LAK on r²SCAN geometries predicts that a Zn atom (bonded to 4 O at 1.94 to 2.09 Å) (the higher in coupling of 2 such) in amorphous In-Zn-O with In:Zn = 1:1 (pristine structure from quench run 1) (remark: such values missed their lab check; a learned potential made the glass) has an electric quadrupole interaction constant C_Q(⁶⁷Zn) of 27.6 MHz.

ωB97X-D3(BJ) predicts that gaseous Mo(OH)4 (name: tetrahydroxomolybdenum) has a Hirshfeld charge on Mo of 0.87 e, a lowest Hirshfeld charge on a single hydroxo ligand of -0.25 e, a max q_Hirshfeld(OH ligand) of -0.20 e, a Hirshfeld spin density on Mo of 1.65, a minimum Hirshfeld spin population on an OH ligand of 0.07 and a maximum spin population on an individual hydroxide ligand from Hirshfeld analysis of 0.15.

HSE06-D3(BJ)//r²SCAN+rVV10 predicts that the reaction OH* + AcOH → OAc* + H2O (AcOH = acetic acid) on amorphous SiO2 surface with an OH density of 4.1 nm⁻² (1.45 nm² supercell) (remark: not checked against measurements; one patch of a glass that a learned potential made; the slab has a lower form) has a reaction energy with the products still adsorbed, referenced to the separated reactants of -0.51 eV, a ΔE, separated reactants → separated products of 0.03 eV, an E(separated products) − E(separated reactants), with the surface annealed of -0.17 eV and an E_des of the gaseous product of 0.54 eV.

r²SCAN predicts that an O atom (bonded to 2 In, 1 Ga and 1 Zn; 2.51 Å from the defect) at interstitial H (charge -1; as H on metal; nearest metals In at 1.9 Å, In at 2.1 Å, In at 2.8 Å, In at 2.8 Å and Zn at 2.9 Å) in low-density non-crystalline InGaZnO4 (mass density 4.75 g/cm³) (remark: such values missed their lab check; a learned potential made the glass; the structure isn't a minimum in HSE06; usually not the lowest form at this charge) has a C_Q(¹⁷O) of 2.90 MHz and a η (EFG) of 0.76.

optB88-vdW//r²SCAN+rVV10 predicts that the reaction Ti(NMe2)4 → Ti(NMe2)3* + NMe2* (Ti(NMe2)4 = tetrakis(dimethylamido)titanium) at a full inhibitor layer of aniline (bound by aniline → C6H6N* + ½ H2; 1.9 per nm²) on clean Ru(0001) surface (1.57 nm² supercell) (remark: not checked against measurements) has a reaction energy with the products still adsorbed, referenced to the separated reactants of -0.50 eV.

CCSD(T)//ωB97X-D3(BJ) gives the gas-phase dissociation EtSH → CH2CH2SH + H (parent molecule: ethanethiol) (remark: not checked against measurements) a bond dissociation energy at 0 K of 4.27 eV.

r²SCAN on r²SCAN+rVV10 geometries gives Fe_Al at the 180° domain wall parallel to (11-20) in hexagonal wurtzite AlN (armchair polarity inversion boundary, 0 charge state, one defect for every 107 Å² of boundary) (remark: not checked against measurements) an E_b to the domain wall (positive if attractive) of 0.006 eV and an energy difference between the two domains (absolute value) of 0.000 eV.

scalar-relativistic r²SCAN gives an isolated pair of neutral H and Pd atoms (lowest electronic state found, head-on collision, by centre-of-mass energy) (remark: not checked against measurements) a classical turning point at 1000 eV of 0.1922 Å and a classical turning point at 3000 eV of 0.1032 Å.

r²SCAN+rVV10 predicts that Mg-Zr co-doped wurtzite AlN with 16.7% Mg and 16.7% Zr on the cation sites ((0001) growth plane, +2% biaxial strain, disorder represented by a single quasi-random Al32Mg8Zr8N48 supercell) has a mean Z* of Al normal to the c axis of 2.62 e, a mean Z*_∥(Al), parallel to c of 2.79 e, a mean Z* of Mg normal to the c axis of 1.84 e, a mean Z*_∥(Mg), parallel to c of 2.06 e, a mean Z* of Zr normal to the c axis of 3.82 e and a mean Z*_∥(Zr), parallel to c of 4.34 e.

ωB97M-V//r²SCAN+rVV10 gives the reaction C4H10N* + H* → BuNH2 at a full inhibitor layer of butylamine (bound by BuNH2 + OH* → C4H10N* + H2O; 4.2 per nm²) on amorphous HfO2 surface with an OH density of 6.7 nm⁻² (1.19 nm² supercell) (remark: r2SCAN+rVV10 missed its lab check on layers' densities and losses; one patch of a glass that a learned potential made) an activation energy barrier of 0.82 eV, a ΔE_rxn (adsorbed products) of 0.17 eV, a reaction energy to the separated products of 1.19 eV and an E_des of the gaseous product of 1.02 eV.

CCSD(T)//ωB97X-D3(BJ) gives the gas-phase ion-pair formation e⁻ + ZnMe(NHMe) → ZnMe⁻ + NHMe⁺ (rearranged) + e⁻ (remark: not checked against measurements) a thermodynamic threshold energy at 0 K of 8.52 eV.

PBEsol ΔSCF on r²SCAN+rVV10 geometries gives an O atom (bonded to C, and to Ru of the surface; one of 2 alike) of intact adsorbed CO2 on clean RuAl(110) surface (at a coverage of 1.00/nm²) (remark: not checked against measurements) a chemical shift of the oxygen 1s binding energy relative to oxygen bonded to carbon in CO2 vapour, corrected by adding the work function of the adsorbate-free surface of -5.74 eV.

r²SCAN+rVV10 gives one He atom in porous organosilicate glass (SiCOH) with a CH3:Si ratio of 2:3 (Si27C18O45H54 model) (at the TS, bottleneck of one cell, d(center–nearest atom) = 2.95 Å in the unperturbed host, guest–host d_min = 2.96 Å for He···H) (remark: the glass is a bond-switching model) a harmonic vibrational frequency of the guest's highest mode with the glass atoms frozen of 70 1/cm.

ωB97M-V//ωB97X-D3(BJ) predicts that the gas-phase dissociative electron attachment e⁻ + InH(NH2)2 → In(NH2)2 + H⁻ (remark: not checked against measurements) has a thermodynamic threshold energy at 0 K of 2.32 eV.

r²SCAN-D4//ωB97X-D3(BJ) gives the gas-phase dissociative electron attachment e⁻ + TiCl3(OSiMe3) → TiCl2(OSiMe3)⁻ + Cl (remark: not checked against measurements) a thermodynamic threshold energy at 0 K of 3.01 eV.

r²SCAN predicts that an O atom (bonded to 1 Ga and 2 Zn at 1.79 to 1.96 Å) in amorphous Ga-Zn-O with Ga:Zn = 1:5 (pristine structure from quench run 2) (remark: such values missed their lab check; a learned potential made the glass) has a C_Q(¹⁷O) of -4.58 MHz and a η (EFG) of 0.85.

r²SCAN gives Ce-doped monoclinic Hf0.5Zr0.5O2 (P21/c) with 6.25% of cation sites substituted (polar-phase (001) in-plane lattice, ε_∥ = -2%, this phase in its lowest-energy epitaxial orientation, single quasirandom Hf15Zr15Ce2O64 supercell) (remark: not checked against measurements) a shortest axis of the pseudocubic unit cell of 4.977 Å, an intermediate axis length of the pseudocubic unit cell of 5.180 Å and a longest pseudocubic lattice parameter of 5.414 Å.

HISS predicts that a C vacancy near the interface of SiO2 on 4H-SiC(11-20) (0.8 Å into the 4H-SiC from interface 2, at a site bonded to 1 O + 3 Si) (remark: one site in one model; the defect moves or rebonds away from this site; includes a wider rearrangement of the stack; the same calculation in HSE06 missed its lab check) has a defect level (+2/0) above E_V of 4H-SiC of 2.56 eV.

ωB97M-V//ωB97X-D3(BJ) predicts that the gas-phase dissociation Sc(vinyl)Cl2 → Sc(vinyl)Cl + Cl (remark: not checked against measurements) has a bond dissociation energy at 0 K of 5.23 eV.

PBEsol + Boltzmann transport with a constant mean free path gives Rh3Te8 in R-3 (crystal structure from r2SCAN) (remark: the same calculation in r2SCAN missed its lab check; without dispersion, so weakly bound layers or chains may lie too far apart; so anisotropic that a polycrystal's value can lie far from the mean) an apparent charge-carrier density from the modulus of the mean Hall constant at 295 K of 0.352 ×10²² cm⁻³ and a Hall mobility at 295 K divided by the mean free path in nm of 4.67 cm² V⁻¹ s⁻¹.

HSE predicts that Ag on Ga's site in beta-Ga2O3 in C2/m (in its lowest form at each charge) (remark: the supercell may bias an open shell's anisotropy; not checked against measurements) has a slope of defect formation energy vs. (001) biaxial tensile strain, charge state -1, Fermi level at VBM of -180 meV/% and a dE_f/dε (uniaxial stress ∥ [100], tensile ε > 0, q = -1, E_F = E_VBM) of -18 meV/%.

RPBE on r²SCAN geometries gives vacancy-assisted manganese migration in hafnium(III) nitride in Fm-3m (on the Hf sublattice, in a pair with one Hf vacancy) (remark: not checked against measurements) an E_b(solute–vacancy), with E_b > 0 for attraction of -0.01 eV.

rev-vdW-DF2 gives CH2CHCH2 on O-precovered Mo(110) (10.7 O/nm²) (surface cell area 1.12 nm²) (remark: the layer rearranges into a higher form than its reference, and a lower one may exist; the layer has a lower arrangement that the search missed) a q_Bader(ads) of -0.55 e, a work function shift upon adsorption of -0.37 eV and an upper end of the adsorbate's harmonic vibrational spectrum of 3064 1/cm.

RPBE//rev-vdW-DF2 gives CHOH(a) → CH(a) + OH(a), RhAl(110), Al/Rh termination (remark: not checked against measurements) a surface reaction energy ΔE, each adsorbate in its own cell of -0.19 eV.